Computed values

formula, system, functional, remark, "initial-state chemical shift of the zinc 2p binding energy for one atom 1.9 Å from the centre of the defect, referenced to the perfect lattice [eV]", "initial-state chemical shift of the zinc 2p binding energy for one atom 2.5 Å from the centre of the defect, referenced to the perfect lattice [eV]", "initial-state contribution to the Zn 2p XPS binding-energy shift from the pristine crystal, averaged over 2 atoms 2.6 Å from the defect centre [eV]", "initial-state chemical shift of the zinc 2p binding energy for one atom 3.3 Å from the centre of the defect, referenced to the perfect lattice [eV]", "initial-state contribution to the Zn 2p XPS binding-energy shift from the pristine crystal, averaged over 2 atoms 3.5 Å from the defect centre [eV]", "initial-state chemical shift of the zinc 2p binding energy for one atom 4.2 Å from the centre of the defect, referenced to the perfect lattice [eV]"
wurtzite zinc(II) oxide, "Hᵢ–S(O) pair, in the q = +1 charge state", r2SCAN, "such values missed their lab check, which had only other elements", 1.90, 0.67, 0.89, 0.94, 0.57, 0.62